Calculated properties

According to r2SCAN+D4, a (001)-oriented surface of AgP2 (No. 14) (slab thickness = 18.1 Å) (remark: doubtful: it includes the strain energy of another functional's geometry) has a surface energy of 1.23 J/m2.
At the rSCAN level, the (110) surface of WAlAs (I4mm) (11.6 Å film) (remark: doubtful: it includes the strain energy of another functional's geometry) shows a surface energy of 1.85 J/m2.
According to LDA, the (010) surface of LuScAlN3 (Imm2) (6.8 Å film) has a surface energy of 1.27 J/m2.
At the PBEsol level, a (100)-oriented surface of VTaN (No. 129) (slab thickness = 7.6 Å) shows a surface energy of 3.31 J/m2.
At the PBE level, a (010)-oriented surface of β-WP2 (slab thickness = 11.1 Å) (remark: doubtful: it includes the strain energy of another functional's geometry) shows a surface energy of 1.41 J/m2.
According to PET-OMAD-S (machine-learned potential), a (11-20)-oriented surface of AlIn4P4As (No. 160) (slab thickness = 6.2 Å) has a surface energy of 0.71 J/m2.
At the non-SCC DFTB (tight binding) level, a (0001)-oriented surface of beta-Si3N4 (slab thickness = 4.4 Å) shows a surface energy of 1.64 J/m2. As measured, Si3N4 (phase not stated) has a mean surface energy of 1.8 J/m² (powder, clean, not oxidised).
According to PBE, a (110)-oriented surface of SiCO4 (No. 20) (slab thickness = 9.0 Å) has a surface energy of -0.20 J/m2.
According to PET-OMAD-S (machine-learned potential), a (110)-oriented surface of ZrHfN2 (No. 123) (slab thickness = 4.6 Å) has a surface energy of 1.46 J/m2.
According to PBEsol, a (11-20)-oriented surface of NiCo2Si6 (No. 164) (slab thickness = 7.5 Å) has a surface energy of 1.86 J/m2.
At the PBE level, a (110)-oriented surface of CuNi2Co (No. 99) (slab thickness = 3.5 Å) shows a surface energy of 2.03 J/m2.
At the PBEsol level, a (010)-oriented surface of Hg3S2Se (No. 8) (slab thickness = 6.3 Å) shows a surface energy of 0.25 J/m2.
According to PBEsol, a (010)-oriented surface of Zn2SiO4 (No. 55) (slab thickness = 9.4 Å) has a surface energy of 0.97 J/m2.
According to vdW-DF-cx, a (11-20)-oriented surface of ZnBe3S2Te2 (No. 160) (slab thickness = 5.8 Å) (remark: doubtful: it includes the strain energy of another functional's geometry) has a surface energy of 0.68 J/m2.
At the PBE level, a (010)-oriented surface of WCoP (No. 62) (slab thickness = 3.8 Å) shows a surface energy of 2.25 J/m2.
According to PET-OMat-S (machine-learned potential), a (010)-oriented surface of Sc2YN3 (No. 12) (slab thickness = 14.8 Å) has a surface energy of 2.13 J/m2.